{"formula": "Ta2NbN3(10-10) slab", "sg": "P-62m, no. 189", "case": "9.0-Å-thick slab", "xc": "DFT-PBEsol", "surface energy per unit area [J/m²]": 3.56}